Simulation summary

Within DFT (PBE), the (010) face of InSe [Pnnm] (5.5 Å thin film) (remark: doubtful: it includes the strain energy of another functional's geometry) is found to have a surface formation energy of 0.26 J/m2.
Within r2SCAN meta-GGA, a neutral Ca-on-Cu antisite in CaCuF4 [I4/mcm] (24-atom cell) is found to have a cell spin magnetic moment of 3 μ_B and a highest spin moment of any atom of 0.762 μ_B.